First-principles data

Rh (Fm-3m), He trapped at a vacancy, He next to 12 Rh | PBEsol on rescaled r2SCAN geometries (remark: not checked against measurements) | binding energy E_b between the vacancy and the He interstitial (zero-point vibrations omitted, positive if binding is favourable): 3.62 eV | energy released when the vacancy captures an interstitial He atom (positive if exothermic, with r²SCAN zero-point correction): 3.64 eV
AlN, cobalt-for-aluminum substitution, 1 × 10^20 defects per cm^3, each with charge -1 and 3 unpaired electrons, no scattering by free carriers, mean over crystal directions | PBEsol (partly with r2SCAN force constants) + T-matrix and Boltzmann transport (remark: the same calculation in r2SCAN missed its lab check on dopants that give free carriers; the defect's scattering is probably a little low; leaves out scattering by the defect's spin or reorientation) | phonon thermal conductivity at 300 K with mean free paths limited to 20 nm by boundary scattering: 27.9 W/m-K | phonon thermal conductivity at 300 K with mean free paths limited to 100 nm by boundary scattering: 57.1 W/m-K | phonon thermal conductivity at 300 K with mean free paths limited to 1000 nm by boundary scattering: 94.9 W/m-K
the aqueous equilibrium [MoO2(C2O4)(OH)(H2O)]⁻ ⇌ [MoO3(C2O4)(H2O)]²⁻ + H⁺, ligand, in any protonation state: oxalate | ωB97M-V/SMD//B3LYP-D4 with 12 explicit outer waters (remark: this method missed its lab check; the method's mean absolute error on like measurements is 1.6 log units) | acid dissociation exponent at 25 °C: 2.3 | standard Gibbs free energy of reaction at 25 °C: 13.1 kJ mol⁻¹
CH2C(NH2)NH2(a) → CH2C(NH)NH2(a) + H(a) on NiSi(111)-Ni/Si | RPBE//rev-vdW-DF2 (remark: the surface itself rearranges) | energy barrier for the surface reaction from the adsorbed initial state: 0.78 eV | energy of the activated complex relative to the reactant in the gas phase: -0.35 eV
PtSi (Pnma, no. 62), titanium-for-platinum substitution | r2SCAN + defect scattering theory (remark: not checked against measurements; the crystal distorts easily, so it may depend on the cell) | direction-averaged residual resistivity per atomic percent in the dilute limit: 55.8 μΩ cm per at.%
S-for-Al substitution at the CSL interface of RuAl(110) and 3C-SiC(111) (Si-terminated), A = 1.64 nm² per solute, coincidence lattice of 13:20 surface meshes, azimuthal rotation 16.1°, SiC strained by 0.8% and -1.3% | DFT (r2SCAN) (remark: not checked against measurements; an idealized interface, with no sites tried inside the SiC; the host has moments that may be an artifact) | free surface segregation energy, bulk RuAl substitutional site → RuAl fracture surface (negative when surface-bound): -1.44 eV
bare Co(0001), ordered monolayer of the phosphonic acid C11H25O4P (R-PO(OH)2 → RPO3H* + ½ H2, R = 11-hydroxyundecyl), 4.76 molecules per nm², 1 per cell | rev-vdW-DF2 (remark: this kind of calculation missed its lab check) | monolayer thickness d between the uppermost atoms of the uncoated substrate and of the molecules, neglecting H: 17.0 Å
the aqueous cleavage of the Ge-H bond of GeH(GeH3)2-H (a cluster model of germanium) by water, 1 further explicit water, in pure water, direct path with no adduct | LC-ωPBE-D3(BJ)/SMD//B3LYP-D4 (remark: this method missed its lab check) | G_rel of the reactant complex (RC) at 25 °C, with the infinitely separated reactants set to zero: 17.3 kJ mol⁻¹ | ΔG(separated reactants → TS) at 25 °C for Ge–H rupture accompanied by Ge–O formation and H transfer: 220.4 kJ mol⁻¹ | ΔG of the product complex vs. separated reactants (25 °C): 27.1 kJ mol⁻¹
the gas-phase reaction Si(CH3)3(OCH3) + Si(CH3)(OSiH3)3 → Si(CH3)4 + Si(OCH3)(OSiH3)3, second reactant: a molecular model of a methyl; surface modeled: a low-k organosilicate | r2SCAN-D4//ωB97X-D3(BJ) (remark: not checked against measurements) | enthalpy of the singlet transition state relative to the separated reactants at 298 K: 222.4 kJ mol⁻¹
amorphous InGaZnO4 (a-InGaZnO4), O atom (neighbours Ga at 1.80 Å (which has 4 O), Zn at 1.86 Å (4 O), Zn at 1.94 Å (4 O); 2.52 Å from the defect) at an O vacancy (charge +2; the missing O was bonded to 1 In, 1 Ga and 1 Zn; nearest metals In at 1.7 Å, Zn at 2.1 Å, Zn at 3.0 Å, Ga at 3.1 Å and Ga at 3.4 Å) | r2SCAN with a full core hole (remark: such values missed their lab check; a learned potential made the glass; includes a lasting rearrangement of the glass) | shift in the O K-edge absorption threshold with respect to the same atom without the defect: -0.20 eV | ΔE_centroid (O K-edge XAS, relative to the same atom without the defect): 0.05 eV
the gas-phase ligand exchange WF6 + Al(C2H5)3 → W(C2H5)F5 + Al(C2H5)2F | ωB97X-D3(BJ) | r(W–F) of the reacting bond in the first reactant: 1.84 Å | first-reactant Mayer bond order for the W–F bond that undergoes reaction: 1.09 | Hirshfeld charge q_W in reactant 1: 0.99 e | length of the reacting Al–C bond in the second reactant: 1.96 Å | MBO(Al–C) for the reacting bond in the second reactant: 1.03 | q_Hirshfeld(Al) in reactant 2: 0.57 e
N-adatom 2×2 surface of GaN(0001), covered with H, neutral Be atom on Ga's site, periodic surface cell, 1.05 nm² | HSE06-D3(BJ)//r2SCAN+rVV10 (remark: r2SCAN+rVV10 missed its lab check; includes a rearrangement of the surface; may include the trapping of the dopant's carrier; the polar slab has an unscreened field) | segregation energy from the fifth atomic layer to the top atomic layer (a site that bears an adatom) (negative if favourable): -1.36 eV | segregation energy from the fifth to the third atomic layer (negative if favorable): -1.10 eV